Calculated properties

compound & space group & theory & result \\
\hline
ScIn3(PO4)4(112) surface & P-4m2 & r²SCAN & surface energy σ 1.47 J m-2 \\
IrSbP & Pbca & r²SCAN+rVV10 & theoretical electronic band gap 0.91 eV \\
NaTl4In5Se10 & R-3m & r²SCAN+rVV10 & net spin moment 0.00 Bohr magnetons per atom \\
La5Sc3Ti3O18 & P-1 & r²SCAN & incompressibility 172 GPa \\
LiCuFe4O8 & P43212 & r²SCAN+U & ΔHf -1.60 eV/atom \\
Be2Au4O5(OH)3F3 & P21/m & HSE06 & theoretical smallest direct band-gap energy Eg,dir 3.03 eV; theoretical SOC-corrected band gap 3.07 eV \\
Cd3(OH)BrCl4 & R-3m & HSE06+D3 & net spin moment 0.00 Bohr magnetons per atom \\
In4Ga2O9 & Cmcm & the study of doping limits (r²SCAN, against HSE06's band edges) & n-type pinning energy below the CBM -1.85 eV \\